DFT results

Task: estimate the HSE06 result for the Ge_Al-Be_Al complex in wurtzite aluminum nitride (P63mc) (charge +1, spin 1/2, about C1 symmetry, nucleus: Al with 4 N at 1.86 to 1.90 Å, 1.88 Å from the atom with the most spin).
Answer: aluminum-27 nuclear quadrupole coupling eQV_zz/h -4.00 MHz, asymmetry parameter η 0.47, spin density integrated over the atom's Voronoi cell -0.001 electrons, Ns↑ − Ns↓ in the atom's PAW sphere -0.003 electrons, atomic p spin population ρp (PAW sphere) -0.005 electrons and d contribution to the site's PAW-sphere spin magnetisation 0.004 electrons

Q: What does PBEsol give for amorphous Ru36Al54O10 (melt-quenched) (remark: its elements have begun to separate, so it may depend on the cell's size; a learned potential made the glass)?
A: The representative O-to-nearest-O distance is 2.63 angstrom, the typical O-to-nearest-Ru distance is 3.34 angstrom, the typical O-to-nearest-Al distance is 1.82 angstrom, the representative Ru-to-nearest-Ru distance is 2.70 angstrom, the typical Ru-to-nearest-Al distance is 2.45 angstrom and the representative Al-to-nearest-Al distance is 2.64 angstrom.

Q: What does RPBE on r2SCAN geometries give for Cd diffusing by the vacancy mechanism in Ni2Al3 (P-3m1) (starting pair Cd_Ni–V_Ni, lowest pair with Cd at Al's site, elemental or spontaneous-vacancy rich limits, no competing compounds) (remark: the same calculation in r2SCAN missed its lab check; an upper bound; diffusion in real samples may be far faster)?
A: The activation energy of diffusion with equilibrium vacancies, Ni-rich is 3.80 eV and the activation energy of diffusion with equilibrium vacancies, Al-rich is 2.31 eV.

Task: estimate the r2SCAN+rVV10 result for a C atom (bonded to 3 H and C; C-C 1.52 Å) of intact adsorbed acetylacetone (enol) on bare β-Ga2O3 (010) surface (adsorbed at an areal density of 0.73/nm²) (remark: the surface is metastable, as it has a lower form; at best metastable, as a reacted form is lower; a bond of the surface opens).
Answer: length of the shortest carbon–hydrogen bond 1.09 angstrom, C-H bond length (max) 1.10 angstrom and height above the topmost non-hydrogen atom of the adsorbate-free surface 2.3 angstrom

Q: What does r2SCAN give for a Zn atom (bonded to 5 O; 2.63 Å from the defect) at interstitial H (charge -1; as a hydroxyl; nearest metals Zn at 2.5 Å, In at 2.5 Å, Zn at 2.6 Å, In at 2.7 Å and Zn at 2.7 Å) in amorphous In-Zn-O with In:Zn = 1:3 (remark: not checked against measurements; a learned potential made the glass; it may ionize in a larger cell; metals trap two of the electrons, and in HSE06 such forms are almost never as stable as charge +1; without the cell's charged background, about 0.2 eV higher per unit of positive charge; with the core hole its sign may differ)?
A: The initial-state Zn 1s core-level shift (CLS) from the mean Zn binding energy in the defect-free film is -0.01 eV and the initial-state contribution to the Zn 1s binding energy shift, referenced to the same atom with no defect present is 0.18 eV.

Task: estimate the HSE06 on r2SCAN geometries result for an O atom (bonded to 3 Ga; 1.91 Å from the defect) at an O vacancy (charge +2; the missing O was bonded to 1 In and 2 Ga; nearest metals Ga at 2.1 Å, Ga at 2.2 Å, In at 2.9 Å, In at 3.3 Å and Ga at 3.4 Å) in amorphous In-Ga-O with In:Ga = 1:2 (remark: such values missed their lab check; a learned potential made the glass).
Answer: ¹⁷O QCC (C_Q) -3.50 MHz

Q: What does BEEF-vdW on rev-vdW-DF2 geometries give for an ordered monolayer of the amine C4H11N (R-NH2 → RNH2*, R = butyl) on clean Pd(111) single-crystal surface (4.36 molecules per square nanometre, with 2 in the computational cell) (remark: not checked against measurements; r2SCAN+rVV10's magnetism here may be an artefact)?
A: The average reaction energy per adsorbate (uncoated surface and gas as reference, negative = favourable) is -0.64 eV and the φ (uncoated substrate) is 5.47 eV.

Q: What does HSE06 give for B on Si's site next to Si on Hf's site in HfSiO4 (I41/amd) (charge -2, spin 1/2, about Cs symmetry, nucleus: O with 1 Si at 1.61 Å and 1 Hf at 2.10 Å, 2.37 Å from the atom with the most spin, mean of 2 alike)?
A: The atomic p spin population ρp (PAW sphere) is 0.029 electrons.

Q: What does one-shot HSE06 on r2SCAN+rVV10 orbitals and geometries give for an unsupported orthorhombic TiO2(100) film (α-PbO2 type, Pbcn, 6 cation layers) (hkl in the 4.5 × 5.5 × 4.9 Å cell setting, 3 H2O/27 Å² adsorbed on each face) (remark: not checked against measurements; some molecules are loosely bound and turn easily; sensitive to the arrangement of H; the k-mesh can miss a band edge)?
A: The energy from the valence band maximum to the vacuum level (average of both surfaces) is 8.08 eV.

Q: What does PBEsol ΔSCF on r2SCAN+rVV10 geometries give for an F atom (in F5W; bonded to W, and to Si of the surface) of reacted WF6 (split into F5W (on Ge and Si) and F (on Si)) on p(2×2) asymmetric-dimer phase of clean Si0.5Ge0.5(100) (adsorbed at an areal density of 0.82/nm²) (remark: not checked against measurements; one random arrangement of the alloy; other products may be lower; less sure, as electrons probably drifted into a level that the hole pulls down)?
A: The F 1s binding energy minus that of F bonded to W in gaseous WF6 is -2.39 eV.

Task: estimate the r2SCAN+rVV10 result for the reaction Si-O + CH3OH → Si-OCH3 + H-O of one molecule with one Si-O bond in Zn2SiO4 with an amorphous structure (at one Si–O bond, 1.58 Å long, picked to give a low transition state, the attacked Si bound to 4 O and the leaving O bound to 1 Si and 1 Zn at 136° to the bond, once reacted) (remark: a learned potential made the glass; other bonds change too; the attacked bond doesn't fully break).
Answer: internuclear distance r between the attacked silicon and the leaving oxygen 1.82 angstrom, separation between the Si under attack and the incoming molecule's O 1.82 angstrom, O(molecule)–H(transferred) distance 3.04 angstrom and distance between the leaving O and the transferred H 0.97 angstrom

Q: What does r2SCAN+rVV10 give for Ga single atom on defective free-standing 1H-MoSe2 monolayer with a four-atom vacancy (1 Mo + 3 neighbouring Se) cut from the upper side (adsorption site on approach from below)?
A: The net Bader charge of Ga is 0.38 e, the Hirshfeld magnetic moment of Ga is 0.07 Bohr magnetons, the net magnetic moment (spin) is 1 Bohr magnetons, the shortest Ga-Se distance is 2.96 angstrom and the shortest Ga-Mo distance is 3.07 angstrom.

Q: What does PBEsol on r2SCAN+rVV10 geometries give for a superlattice of alternating (110) layers of rock-salt MgO and ZnO (2 and 2 cation planes in turn, stress-free, space group Pmmn, pseudocubic axes a ≤ b) (remark: not checked against measurements)?
A: The ⟨Z*aa⟩ of O is -2.16 e, the bb component of the Born effective charge tensor averaged over O sites is -2.16 e and the average Born effective charge of O along the c axis is -2.18 e.

Task: estimate the r2SCAN+rVV10 result for the band of the C-H stretch of CH3 bonded to N (the 3rd highest in wavenumber of 4 such; 3 modes per cell) at the reacting site after the step Ti(NMe2)4 → Ti(NMe2)3* + NMe2* on uncovered (0001) face of ruthenium (cell covering 1.0 square nanometres) (remark: the product may have lower forms).
Answer: bond length averaged over the stretching bonds 1.107 angstrom and longitudinal interatomic force constant (Cartesian IFC) of the bond 25.9 eV/Å²

Task: estimate the rev-vdW-DF2 on r2SCAN+rVV10 geometries result for the reaction Si-H + NH3 → Si-NH2 + H2 of one molecule with one Si-H bond in a-Si:H supercell of composition H12Si108 (hydrogen atomic fraction 10%) (lowest identified by screening such bonds) (remark: the same calculation in r2SCAN+rVV10 missed its lab check on reaction energies; a learned potential made the glass; some cells of the glass have a lower form).
Answer: overall reaction energy from the separated molecule and glass to the reacted glass and gaseous by-product (negative if exothermic) -0.49 eV

Q: What does r2SCAN+rVV10 give for the SrMoO3(001)/PbTiO3(001)/SrRuO3(001) stack, listed top to bottom, with both electrodes SrO-terminated and tetragonal P4mm PbTiO3, short-circuited (17 cation planes thick, ending in TiO2, cubic perovskite SrRuO3 and cubic perovskite SrMoO3 strained to fit the film, abrupt single-domain model, polarized away from the top interface, reached by spontaneous reversal from the opposite polarity) (remark: not checked against measurements)?
A: The out-of-plane strain ε33 at the film's midplane (reference: bulk at the same in-plane lattice) is -2.7 % and the mean out-of-plane polar cation–anion displacement δz in the bulk crystal is 0.41 angstrom.

Task: estimate the harmonic transition-state theory on optB88-vdW//rev-vdW-DF2 result for the reaction Al(acac)(CH3)* → Al(CH3)* + acac* on Pt(111) (acac: acetylacetonate) (remark: the same calculation in rev-vdW-DF2 missed its lab check on barriers; DFT didn't follow the whole path).
Answer: log10 kf(200 °C) in s⁻¹ -2.0, log10 kf(300 °C) in s⁻¹ 0.7, log10 kf(400 °C) in s⁻¹ 2.7 and log10 of the reverse rate constant in s⁻¹ at 300 °C, per site at unit coverages 12.3

Task: estimate the r2SCAN result for an In atom (with a share of the trapped electrons; neighbours O at 2.09, 2.23, 2.31 and 2.42 Å; nearest metal Zn at 2.79 Å; 1.69 Å from the defect) at an O vacancy with one H 2.7 Å away (charge -1; as H on metal; the missing O was bonded to 2 In and 1 Zn; the metals nearest to the vacant site are Zn at 1.7 Å, In at 1.7 Å, In at 2.3 Å, Zn at 3.2 Å and In at 3.3 Å) in a-InGaZnO4 at a low density of 5.53 g/cm³ (remark: such values missed their lab check, which had only other elements; a learned potential made the glass; metals trap two of the electrons, and in HSE06 such forms are almost never as stable as charge +1).
Answer: nuclear quadrupole interaction constant C_Q(¹¹⁵In) -235 MHz and electric field gradient asymmetry parameter 0.58

Q: What does r2SCAN give for a Sn_In center in ordered In0.25Al0.75P (P-43m) (chemically ordered alloy)?
A: The no. of unpaired electrons for defect charge +1 is 0.0 and the no. of unpaired electrons for defect charge 0 is 1.

Q: What does r2SCAN give for 1.4×10²¹ cm⁻³ Si-doped InAlP2 (P-4m2 host, In-site dopant fraction 12.5%) (ordered alloy host, periodically repeated neutral impurities of -42m point symmetry, r2SCAN lattice of the dopant-free host) (remark: not checked against measurements)?
A: The interatomic distance from Si averaged over its first nearest neighbors (1NN) is 2.318 angstrom, the magnitude of the Si off-centring from the lattice site is 0.00 angstrom and the average nearest-neighbor distance of the replaced atom in the undoped crystal is 2.538 angstrom.

Q: What does HSE06 give for a Ni_Ti center in tetragonal lead titanate (P4mm) (remark: less sure for a partly filled d or f shell; the host's gap is unsure; this method missed its lab check)?
A: The (-/2-) double acceptor level above the valence band is 0.38 eV and the (-/2-) double acceptor level below the conduction band is 2.74 eV.

Q: What does PBEsol on r2SCAN geometries give for a single interstitial In atom in a-Zn2SiO4 (charge state q = +3, electron chemical potential at midgap, average over the cells' most stable sites) (remark: not checked against measurements; a learned potential made the glass)?
A: The formation energy in the In-rich limit (bulk In reference) is -1.01 eV and the dissolution energy with respect to a free In atom is -3.73 eV.

Q: What does r2SCAN+rVV10 give for the band of the N-C stretch of CH3 bonded to N (mixed with the C-C stretch of CH3 bonded to C; the lower in wavenumber of 2 such; one mode per cell) at the reacting site before the step (O)2Hf(NEtMe)2* + H2O → (O)2Hf(NEtMe)(OH)* + HNEtMe (earlier: Hf(NEtMe)4 binds at O-H and loses NEtMe as HNEtMe, then the grafted group loses NEtMe as HNEtMe to another O-H) on amorphous SiO2 with a surface OH density of 4.1 nm⁻² (cell covering 1.5 square nanometres) (remark: not checked against measurements; one small patch, and a learned potential made the glass)?
A: The IR intensity per cell with the field normal to the surface is 2.7 km/mol.

Task: estimate the rev-vdW-DF2 result for the reaction AlH(iPr-amd)* → Al(iPr-amd)* + H* on Co(0001) (iPr-amd: N,N'-diisopropylacetamidinate).
Answer: ZPVE correction to the forward barrier height -0.07 eV